crystal & case & functional & remark & effective CN of Li atoms & maximum lithium offset with respect to its site in the ideal structure [Å] & mean aluminum–ligand distance [Å] & shortest Al–ligand distance [Å] & effective CN of Al atoms & maximum aluminum offset with respect to its site in the ideal structure [Å] \\
\hline
16-formula-unit rock-salt MgO supercell with 1 Al_Mg and 1 Li_Mg & lowest arrangement found, stress-free, space group I4/mmm & r2SCAN+rVV10 & not checked against measurements & 5.8 & 0.00 & 1.950 & 1.907 & 5.9 & 0.00 \\